At the optB88-vdW level, the V(Al)^{0} defect (next to 8 Al and 4 W) in NbWAl6 (space group P4/mmm, #123) (32-atom supercell, elemental reference states) (remark: doubtful: it includes the strain energy of another functional's geometry) shows a ΔE_f of 0.00 eV.